Simulation summary

| Compound | Case | Functional | Remark | Forward barrier E<sub>a</sub>,fwd, referenced to the adsorbed reactant [eV] |
|---|---|---|---|---|
| reaction Ir(MeCp)(cod)* → Ir(cyclo[CCH2CH2CHCHCH2CH2CH])(MeCp)* + H* on Ir(211) precovered with 7.7 CO per nm² | 1.82 nm² cell, cod: 1,5-cyclooctadiene | RPBE//rev-vdW-DF2 | the reactant is unbound in this method, so this means little | 3.63 |
| CH<sub>3</sub>CH<sub>2</sub>I* → CH<sub>2</sub>CH<sub>2</sub>I* + H* on Ru(0001) already carrying 2.9 × 10¹⁴ PF<sub>3</sub>/cm² | periodic surface cell of 1.02 square nanometres | RPBE//rev-vdW-DF2 | - | 1.32 |